Within DD-PBE0, NiAs-type baria (-3% biaxial strain in the (10-10) plane) is found to have a calculated minimum vertical band gap of 4.172 eV. In experiments on unstrained BaO (NaCl type, Fm-3m), the smallest direct gap is 3.98 eV (single crystal, 2 K, direct gap at X point).
Within TASK, rhombohedral CsClF₆ (R-3m) is found to have a calculated minimum vertical band gap of 4.103 eV.
Within HSE06, tetragonal Sc₄Ac₂O₈IBr (I4/mmm) is found to have a calculated minimum vertical band gap of 3.201 eV.
cubic SnMg₆O₈ (Fm-3m) (-1.5% biaxial strain in the (001) plane) was studied in HSE06, where its calculated minimum vertical band gap equals 5.635 eV, its strain-induced change in total energy equals 4.225 meV per atom and its average in-plane stress (tensile positive) equals -4.278 GPa.